First-principles data

compound; case; functional; remark; activation free energy at 80 °C (largest rise from the reactants or any earlier minimum) [kJ/mol]; log10 of the reaction rate per bond in 1/s from the Eyring equation at 80 °C with 1 M etchant
Si-Ge bond breaking by OH⁻(aq) in SiGe modeled as a SiH(GeH₃)(SiH₃)-GeH₃ cluster; 3 further explicit waters, etchant at 1 mol/L, direct path with no adduct; ωB97M-V/SMD//B3LYP-D4; "this method missed its lab check; the change with temperature is unreliable; ωB97M-V's barriers for Ge and SiGe are far above those from measured etch rates"; 76.6; 1.5